PBEsol run on MgZnPb4Sn2Se4S4 (Pm) (remark: doubtful: the cell and its end members may not have kept one structure) finished: mixing enthalpy with respect to P21/m MgPb2SnSe2S2 and P21/m ZnPb2SnSe2S2 = 6.688 meV atom⁻¹